First-principles data

Crystal & Space group & Case & Theory & Remark & Calculated energy gap [eV] \\
\hline
TiAg4 & Immm & - & HSE06 & - & 0.00 \\
NiRu$_{7}$ & P-6m2 & - & PBEsol & - & 0.00 \\
ThPtIn & P-62m & - & PBEsol & - & 0.00 \\
LuTlS$_{2}$ & R-3m & (11-20) slab, 7.7 Å thin film & HSEsol & - & 2.34 \\
Ni$_{6}$SbTe$_{2}$ & I4mm & - & r2SCAN & - & 0.00 \\
Ti2TaMo2 & R-3m & (0001) surface, 9.2 Å film & HSE06 & - & 0.00 \\
Pt$_{2}$Ni$_{3}$Al$_{5}$ & P2/m & (110) slab, 10.9 Å thin film & HSE06 & - & 0.00 \\
MgZnTe$_{2}$ & Pna2$_{1}$ & (010) slab, 4.4 Å thin film & r2SCAN & - & 3.41 \\
Si$_{4}$SeS$_{3}$ & C2 & - & r2SCAN+rVV10 & - & 0.18 \\
YAuO2 & P63/mmc & (10-10) surface, 15.3 Å film & PBEsol & - & 2.58 \\
ZnAc$_{2}$O$_{4}$ & I4/mmm & - & PBEsol & doubtful: it relaxed to a cell whose proportions differ from the given one's by over 8% & 0.73 \\
InAl$_{2}$P$_{2}$Sb & P3m1 & (11-20) slab, 6.1 Å thin film & HSE12 & - & 0.90 \\